Computed values

Calculations on tetragonal La2MgPd4Zn3 (P-4m2) with r2SCAN yield a ρλ along the worst axis of 17.3 ×10⁻¹⁶ Ω m².

Calculations on orthorhombic La2Zn3Sn6 (Cmcm) with r2SCAN yield a mean atomic volume of 25 Å3/atom.

Calculations on orthorhombic KNiUS3 (Cmcm) with r2SCAN yield a magnetic moment per atom of 0.2 μ_B/atom.

Calculations on ZrRhAu (I4mm) with r2SCAN yield an E_f of -0.7 eV/atom.

With r²SCAN+rVV10, we obtain for monoclinic PaAsS4 (C2) a hole eff. mass (3° from c) of 0.39 m0, a m*h,b of 1.6 m0 and a hole effective mass at 3° from the normal to the bc plane of 3.4 m0.

Calculations on triclinic Ca10Al3Ti4Ta3Si10O50 (P-1) with r²SCAN + SOC yield a VB spin splitting of 0.00 meV, a linear-in-k valence-band spin-splitting parameter of 0.00 eV Å, a conduction band spin-splitting energy of 0.00 meV and a conduction-band spin-splitting coefficient α of 0.00 eV Å.

With r2SCAN, we obtain for orthorhombic TiPd6In5 (Cmmm) a Ti 3d PDOS at EF (states/eV/Ti atom) of 1.53, a Pd 4d PDOS at EF (states/eV/Pd atom) of 0.20, an In 5s PDOS at EF (states/eV/In atom) of 0.070 and an In 5p PDOS at EF (states/eV/In atom) of 0.27.

With r2SCAN, we obtain for cubic Li2CuSn (F-43m) a bare Drude plasma energy of 6.82 eV, an energy of the lowest plasmon mode of 2.26 eV, a photon-energy span of the clear window above the plasmon of 0.50 eV, a LSPR quality factor −ε′/ε″ (λ = 633 nm) of 4.0, a solar absorptance αs (opaque) of 29 % and a VLT (10 nm film) of 88 %.